DFT results

Crystal & Symmetry & Functional & Calculated VBM–CBM gap [eV] \\
\hline
GeTcS$_{3}$ & P2$_{1}$/c, #14 & vdW-DF-cx & 0.21 \\